Calculated properties

Q: What does HSE06 + SOC give for holes in GaTeCl (space group Pnnm, #58)?
A: The Seebeck coefficient at 300 K (doping 1e+18 per cm³) is 442 μV/K, the Seebeck coefficient at 300 K (doping 1e+19 per cm³) is 251 μV/K, the Seebeck coefficient at 300 K (doping 1e+20 per cm³) is 98 μV/K and the Seebeck coefficient at 300 K (doping 1e+21 per cm³) is 35 μV/K.